compound; system; theory; occupied surface-state energy relative to the VBM [eV]; E_CBM − E_SS (lowest unoccupied surface state) [eV]; isotropic surface stress f (tensile positive) [N/m]
(100) Tutton salt Tl2Zn(SO4)2·6H2O surface; O termination above O and TlH; r2SCAN; 0.20; 0.12; 0.1